{"compound": "CaCoAuAl9", "space_group": "P-6m2", "system": "neutral Al vacancy (2-fold site), 24-atom cell", "method": "GGA-PBEsol", "mean outward shift of the defect site's first shell of neighbours [Å]": -0.061, "largest shift of a host atom [Å]": 0.154}
{"compound": "Al2SeS", "system": "Bi substituting for S in a sheet, 1 in 8", "method": "GGA-PBEsol", "lattice constant a [Å]": 3.673, "lattice constant b [Å]": 6.265, "height between the outermost atoms [Å]": 5.691, "mean distance from the doped site to its 3 nearest neighbours [Å]": 2.778, "change in area per atom [%]": 1.012}
{"compound": "stishovite (silica)", "space_group": "P4₂/mnm, No. 136", "system": "(001) surface, 8.0 Å thin film", "method": "r2SCAN meta-GGA", "electron affinity [eV]": 3.83, "experiment": "SiO2 (phase not stated): electron affinity 0.9 eV"}
{"compound": "(110) PdSn₄ surface", "space_group": "Ccce, No. 68", "system": "8.4 Å thin film", "method": "WC", "remark": "doubtful: it includes the strain energy of another functional's geometry", "surface energy [J/m²]": 0.71}
{"compound": "ordered Zr₀.₅Ti₀.₅Si₂", "space_group": "Pmmn, No. 59", "method": "PBE+rVV10L", "density of states within about 0.4 eV of the Fermi level [states/eV per atom]": 0.259}
{"compound": "Al2InGaO6", "space_group": "P-3m1", "system": "(10-10) surface, 5.4 Å film", "method": "revPBE", "calculated band gap [eV]": 1.94}
{"compound": "FeAl₆", "space_group": "Cmcm, No. 63", "method": "WC", "density of states within about 0.4 eV of the Fermi level [states/eV per atom]": 0.334}
{"compound": "AgCu₅Sn₂", "space_group": "Pmm2, No. 25", "system": "point defect Ga_Sn (site 1 of 2), Ga doping level: 12.5%", "method": "GGA-PBE", "lattice constant a [Å]": 4.378, "lattice constant b [Å]": 5.750, "lattice constant c [Å]": 4.855, "mean distance from the doped site to its 12 nearest neighbours [Å]": 2.757, "change in volume per atom [%]": -1.471}
{"compound": "Fe₃Ni₂", "space_group": "Fmmm, No. 69", "method": "GGA-PBE", "lowest optical phonon at the zone centre (negative if imaginary) [cm⁻¹]": 66.48}
{"compound": "(100) Ga₂InAsSb₂ surface", "space_group": "I4̄m2, No. 119", "system": "5.5 Å thin film", "method": "GGA-PBEsol", "work function [eV]": 4.39}
{"compound": "In₂Al₂AsSb₃", "space_group": "R3m, No. 160", "system": "point defect Cd_In (site 1 of 2), sublattice concentration 1/8", "method": "vdW-DF-C09", "density of states within about 0.4 eV of the Fermi level [states/eV per atom]": 0.105}
{"compound": "LiBa3N", "space_group": "P63/mmc", "method": "GGA-PBEsol", "volume [Å³ per atom]": 38.8}
{"compound": "(010) Fe₃Co surface", "space_group": "Cmmm, No. 65", "system": "6.0 Å thin film", "method": "GGA-PBEsol", "remark": "doubtful: it includes the strain energy of another functional's geometry", "surface energy [J/m²]": 2.75}
{"compound": "In₉Ga₃Se₉TeS₂", "space_group": "P31m, No. 157", "method": "MACE-MPA-0+D3(BJ) (machine-learned potential)", "bulk modulus [GPa]": 27}
{"compound": "Bi2IBr", "space_group": "C2/m", "method": "MACE-MPA-0+D3(BJ) (machine-learned potential)", "remark": "doubtful: the cell and its end members may not have kept one structure", "energy of mixing from BiI and BiBr in the C2/m structure [meV/atom]": -0.036}
{"compound": "ordered Ta₀.₂₅Nb₀.₇₅Ru", "space_group": "Cmmm, No. 65", "method": "PET-MAD-S 1.6 (machine-learned potential)", "volume [Å³ per atom]": 15.8}
{"compound": "Mg3ZnS4", "space_group": "R-3m", "system": "(11-20) surface, 5.5 Å film", "method": "PBEsol+D3", "remark": "doubtful: it includes the strain energy of another functional's geometry", "surface energy [J/m²]": 1.43}
{"compound": "ordered Mg₀.₅Zn₀.₅O", "space_group": "P4̄m2, No. 115", "system": "point defect Au_Mg, Au doping level: 12.5%", "method": "GGA-PBE", "net spin moment of the cell [μB]": 0.999, "largest spin moment on one atom [μB]": 0.323}
{"compound": "ordered W₀.₅Mo₀.₅Te₂", "space_group": "Pmmn, No. 59", "method": "HSE06@PBE", "calculated band gap [eV]": 1.16}
{"compound": "InSbTe3", "space_group": "C2/m", "system": "sheet, 1 layer", "method": "PBE+D3(BJ)", "cleavage energy [J/m²]": 0.44}
{"compound": "ordered Al₀.₅Ga₀.₅F₃", "space_group": "R3̄, No. 148", "method": "GGA-PBE", "bulk modulus [GPa]": 37}
{"compound": "BPS₂O₂", "space_group": "C2, No. 5", "method": "r2SCAN meta-GGA", "remark": "doubtful: it includes the strain energy of another functional's geometry", "energy of mixing from BPO4 and BPS4 in the I-4 structure [meV/atom]": 152.3}
{"compound": "Ta₉Co₂S₆", "space_group": "P6̄2m, No. 189", "method": "GGA-PBEsol", "density of states within about 0.4 eV of the Fermi level [states/eV per atom]": 0.514}
{"compound": "Sr4HfZrTi2O12", "space_group": "Pmm2", "method": "MACE-MPA-0 (machine-learned potential)", "highest zone-centre vibration of the computed cell [cm⁻¹]": 848.7}
{"compound": "Zr2AlN", "space_group": "P63/mmc", "method": "GGA-PBEsol", "formation energy [eV per atom]": -1.23}
{"compound": "Y₃ScIn₄Al₄N₁₂", "space_group": "P3m1, No. 156", "system": "point defect V_In× (site 1 of 2), 24-atom cell, chemical potentials of the pure elements", "method": "GGA-PBEsol", "formation energy [eV]": 4.77}
{"compound": "Au₃Ag₅", "space_group": "P6̄m2, No. 187", "system": "point defect V_Ag× (site 2 of 3), 24-site supercell", "method": "GGA-PBEsol", "density of states within about 0.4 eV of the Fermi level [states/eV per atom]": 0.286}
{"compound": "Li2MnO2F", "space_group": "Cc", "method": "MACE-MPA-0 (machine-learned potential)", "volume [Å³ per atom]": 9.4}
{"compound": "Mg₂SnSiN₄", "space_group": "I4̄, No. 82", "method": "TPSS", "mean electron effective mass [electron masses]": 0.25}
{"compound": "MoP2", "space_group": "C2/m", "system": "(100) surface, 14.9 Å film", "method": "GGA-PBEsol", "density of states within about 0.2 eV of the Fermi level [states/eV per atom]": 0.354}
{"compound": "TaMoCo₄", "space_group": "F4̄3m, No. 216", "system": "point defect Au_Co, sublattice concentration 1/16", "method": "r2SCAN meta-GGA", "remark": "doubtful: it includes the strain energy of another functional's geometry", "substitution energy [eV]": 0.99}
{"compound": "RuRhAgAl", "space_group": "F4̄3m, No. 216", "system": "point defect Fe_Ru, sublattice concentration 1/8", "method": "GGA-PBE", "density of states within about 0.4 eV of the Fermi level [states/eV per atom]": 1.079, "spin polarisation near the Fermi level [%]": -9.02, "net spin moment of the cell [μB]": 4.019, "largest spin moment on one atom [μB]": 2.885}